r2SCAN meta-GGA predicts that Ga3AlN2As2 (010) in Cm (3.5 Å film) has an EA of 3.0 eV.

r2SCAN meta-GGA predicts that a Mo-for-Ga substitution (MoGa) in SC16 gallium arsenide in Pa-3 (1 in 16) has a total magnetization of the cell of 2.927 μ_B and a maximum local spin moment of 2.131 μ_B.

HSEsol+SOC predicts that Sc2PSb in C2/m has an atomic volume of 21 Å^3/atom.

DFT (PBEsol) predicts that the (10-10) surface of Zr3Ti3Ge2Si in P-62m (6.1 Å film) has a γ_surf of 2.4 J/m^2.

HISS gives a Si-for-Ga substitution (SiGa) (11-fold site) in Ti2RhGa3 in P6_3/mmc (1 in 18) an electronic density of states near the Fermi level (within about 0.4 eV) of 0.351 states/eV per atom.

r2SCAN meta-GGA gives a neutral Nb-on-Ti antisite in TiNb2 in I4/mmm (27-atom cell) a maximum host-atom displacement of 0.071 angstrom.

DFT (PBEsol) gives the (100) surface of Fe2ZnAl in I-4m2 (3.6 Å film) a work function of 3.7 eV.

DFT (PBEsol) predicts that the neutral As self-interstitial (As_i) in CaMg2PAs in P3m1 (30-atom cell, from the pure elements) has an energy of formation of 2.9 eV.